With r²SCAN-D4/SMD//B3LYP-D4, we obtain for the hydrolysis of the Si–O bond of SiF₃-OH in aqueous solution (neat H₂O, associative path, 3 added explicit H₂O) (remark: this method missed its lab check) a free energy of the pre-reaction complex with respect to the isolated reactants at 25 °C of 5.0 kJ/mol, a ΔG_TS1 relative to the sum of the isolated reactants (Si–O bond making, T = 25 °C) of 10.9 kJ/mol, a Gibbs energy change from the separated reactants to the first intermediate (adduct) at 25 °C of 0.9 kJ/mol, a free energy of intermediate 2 (an adduct) with respect to the isolated reactants at 25 °C of 0.2 kJ/mol, a free energy of the H-transfer transition state TS3 relative to the isolated reactants at 25 °C of 0.2 kJ/mol and a G_rel of the 3rd intermediate (adduct, T = 25 °C, zero at isolated reactants) of 3.1 kJ/mol.
Calculations on an adlayer of PhEt on Mo(110) (1.75 nm² cell, PhEt: ethylbenzene) with optB88-vdW//rev-vdW-DF2 (remark: not checked against measurements; at best metastable in rev-vdW-DF2; a forced packing, past saturation) yield a coverage-averaged adsorption energy at 3.4/nm², per adsorbate, negative when stable of -1.31 eV.
With r2SCAN meta-GGA, we obtain for an In atom (neighbours O at 2.05, 2.05, 2.06 and 2.16 Å; nearest metal Zn at 3.24 Å; 3.5 Å from the defect) at an O vacancy (charge +2; the missing O was bonded to 2 In, 1 Ga and 1 Zn; nearest metals Zn at 2.0 Å, In at 2.2 Å, Ga at 2.3 Å, In at 2.6 Å and Zn at 3.1 Å) in amorphous In-Ga-Zn-O (In:Ga:Zn = 4:2:3) (remark: such values missed their lab check, which had only other elements; a learned potential made the glass; the sign means little, as η is near 1) a ¹¹⁵In quadrupolar coupling constant C_Q of -198 MHz and a quadrupole asymmetry parameter η of 0.95.
Calculations on interstitial Ge in diamond-cubic Ge (space group Fd-3m) (at the measured lattice, charge +1, spin 1/2, about Cs symmetry, nucleus: Ge with 6 Ge at 2.47 to 2.88 Å, part of the defect, 2.49 Å from the atom with the most spin) with DD-PBE0 on HSE06 geometries (remark: this charge is never the stable one) yield an atomic spin population (Voronoi partitioning) of 0.052 electrons.